The band of the skeletal bend at N bonded to two C and Hf (mixed with the skeletal bend at Hf bonded to two N and two O; one mode per cell) at the reacting site before the step (O)2Hf(NEtMe)2* + H2O → (O)2Hf(NEtMe)(OH)* + HNEtMe (earlier: Hf(NEtMe)4 binds at O-H and loses NEtMe as HNEtMe, then the grafted group loses NEtMe as HNEtMe to another O-H) on a-SiO2 with 4.1 surface OH sites per nm² (cell area 1.5 nm²) was studied in rev-vdW-DF2 (remark: not checked against measurements; one small patch, and a learned potential made the glass), where its infrared intensity per cell for polarization perpendicular to the surface equals 5.6 km/mol.